An ultrathin sheet of zirconium tin sulfide ZrSnS₄ (uniaxial strain of +0.75% in the sheet plane, transverse to the shortest primitive vector) was studied in PBEsol, where its in-plane transverse strain equals -0.135 %.
An ultrathin sheet of hafnium tin sulfide HfSnS₄ (uniaxial Δa/a0 = +1.5%, with a the shortest lattice vector) was studied in PBEsol, where its in-plane transverse strain equals -0.374 %.